We ran PBEsol on tetragonal Hf3Ge2(101) (space group P4/mbm) (9.7 Å thick film) and found that its density of states within about 0.2 eV of the Fermi level is 0.832 states/eV per atom. When monoclinic WAs2(010) (space group C2/m) (9.9 Å thick film) is calculated with PBEsol, the density of states within about 0.2 eV of the Fermi level is 0.451 states/eV per atom. When orthorhombic Fe3N2(100) (space group Pnma) (5.7 Å thick film) is calculated with r2SCAN, the density of states within about 0.2 eV of the Fermi level is 0.365 states/eV per atom, the spin polarisation near the Fermi level is -80.28 % and the largest spin moment on one atom is 3.071 μB. We ran PBEsol on rhombohedral Co2PdNi5(11-20) (space group R3m) (3.8 Å thick film) and found that its density of states within about 0.2 eV of the Fermi level is 1.572 states/eV per atom, its spin polarisation near the Fermi level is -71.13 % and its largest spin moment on one atom is 1.975 μB. We ran PBEsol on tetragonal La2ScZn (space group P4mm) and found that its density of states within about 0.2 eV of the Fermi level is 1.223 states/eV per atom, its mean Fermi velocity is 2.849 10⁵ m/s, its shear modulus (Hill average) is 26.75 GPa, its Young's modulus (Hill average) is 65.18 GPa, its elastic constant C11 is 76.98 GPa and its elastic constant C12 is 18.92 GPa. When the (100) surface of CaRh2GaSi (space group P4/nmm) (8.2 Å film) is calculated with HSE06, the density of states within about 0.2 eV of the Fermi level is 0.299 states/eV per atom. We ran HSE06 on a (110) film of HfAuAg (around 8 angstroms thick, outermost silver swapped out for mercury) and found that its density of states within about 0.2 eV of the Fermi level is 0.485 states/eV per atom. We ran HSE06 on monoclinic Nb5V(110) (space group C2/m) (9.2 Å thick film) and found that its density of states within about 0.2 eV of the Fermi level is 1.018 states/eV per atom. We ran TM on monoclinic Au5Ag2(001) (space group C2/c) (11.2 Å thick film) and found that its density of states within about 0.2 eV of the Fermi level is 0.289 states/eV per atom. When a (100) film of Sc3SiSe (around 15 Å in thickness, indices relative to the ordered structure's axes) is calculated with MS0, the density of states within about 0.2 eV of the Fermi level is 0.835 states/eV per atom. When tetragonal LaRuPdSi2 (space group I-4m2) is calculated with r2SCAN, the density of states within about 0.2 eV of the Fermi level is 0.492 states/eV per atom. We ran LDA on rhombohedral NiCuAl3(11-20) (space group R3m) (6.9 Å thick film) (remark: doubtful) and found that its density of states within about 0.2 eV of the Fermi level is 0.467 states/eV per atom.